ScInNb2O8 (P2), 1 + 1 superlattice by mTASK (remark: doubtful) → directionally averaged hole effective mass (harmonic mean) 2.613 m0
trigonal Co$_2$PdNi$_3$ (P3m1, no. 156) by PBEsol → net magnetic moment μ 0.94 μB/atom
trigonal La$_2$AuZnSiGe (P3m1, no. 156), superlattice with 2/2 periodicity by PET-MAD-S 1.6 (machine-learned potential) → atomic volume 23.3 A^3/atom
trigonal VSe$_2$ (P$\bar{3}$m1, no. 164) by rev-vdW-DF2 → average DOS within approximately ±0.4 eV of the Fermi level 0.654 states/eV per atom, degree of spin polarisation around E$_F$ 4.19 %, largest on-site spin moment 0.474 Bohr magnetons